DFT results

Within r2SCAN, Sr5GaSi2 (I4/mcm) is found to have a per-atom electron population of the occupied Ga(4s) states of 1.7, a centroid of the occupied Ga 4s PDOS (E_F = 0) of -5.52 eV, a per-atom electron population of the occupied Ga(4p) states of 3.3, a centroid of the occupied Ga 4p PDOS (E_F = 0) of -0.83 eV, a per-atom electron population of the occupied Si(3p) states of 4.0 and a centroid of the occupied Si 3p PDOS (E_F = 0) of -1.51 eV. Within r2SCAN+rVV10, orthorhombic Au6BaBi2 (Immm) is found to have a per-atom electron population of the occupied Ba(5p) states of 6.0, a centroid of the occupied Ba 5p PDOS (E_F = 0) of -13.60 eV, a per-atom electron population of the occupied Au(5d) states of 9.7, a centroid of the occupied Au 5d PDOS (E_F = 0) of -4.33 eV, a per-atom electron population of the occupied Bi(6s) states of 1.9 and a centroid of the occupied Bi 6s PDOS (E_F = 0) of -11.03 eV. rhombohedral Al6Ge4PtY2 (R-3m) was studied in r2SCAN, where its per-atom electron population of the occupied Ge(4s) states equals 1.3, its centroid of the occupied Ge 4s PDOS (E_F = 0) equals -9.43 eV, its per-atom electron population of the occupied Ge(4p) states equals 3.2 and its centroid of the occupied Ge 4p PDOS (E_F = 0) equals -3.44 eV. Within r2SCAN, Sc7Si2Te2 (Imm2) is found to have a per-atom electron population of the occupied Sc(3d) states of 1.9, a centroid of the occupied Sc 3d PDOS (E_F = 0) of -1.54 eV, a per-atom electron population of the occupied Si(3p) states of 3.4, a centroid of the occupied Si 3p PDOS (E_F = 0) of -2.46 eV, a per-atom electron population of the occupied Te(5s) states of 1.7 and a centroid of the occupied Te 5s PDOS (E_F = 0) of -12.67 eV. KEu2Si4O10F (P21/c) was studied in r2SCAN, where its per-atom electron population of the occupied Si(3p) states equals 0.8, its Si 3p-band center vs. VBM (occupied states) equals -9.30 eV, its per-atom electron population of the occupied O(2p) states equals 4.7, its O 2p-band center vs. VBM (occupied states) equals -7.40 eV, its per-atom electron population of the occupied F(2p) states equals 5.6 and its F 2p-band center vs. VBM (occupied states) equals -6.91 eV. Within r2SCAN, rhombohedral CoIr3K4S8 (R-3m) is found to have a per-atom electron population of the occupied K(3p) states of 6.0, a K 3p-band center vs. VBM (occupied states) of -14.50 eV, a per-atom electron population of the occupied Co(3d) states of 7.6, a Co 3d-band center vs. VBM (occupied states) of -1.58 eV, a per-atom electron population of the occupied Ir(5d) states of 7.6 and an Ir 5d-band center vs. VBM (occupied states) of -2.56 eV. rhombohedral Co2SnTi2 (R-3m) was studied in r2SCAN, where its per-atom electron population of the occupied Sn(5p) states equals 3.3 and its centroid of the occupied Sn 5p PDOS (E_F = 0) equals -4.15 eV. cubic Ru7Si6Zr4 (Im-3m) was studied in r2SCAN, where its per-atom electron population of the occupied Zr(4d) states equals 2.9, its centroid of the occupied Zr 4d PDOS (E_F = 0) equals -2.93 eV, its per-atom electron population of the occupied Ru(4d) states equals 7.4, its centroid of the occupied Ru 4d PDOS (E_F = 0) equals -2.74 eV, its per-atom electron population of the occupied Si(3p) states equals 2.8 and its centroid of the occupied Si 3p PDOS (E_F = 0) equals -3.55 eV.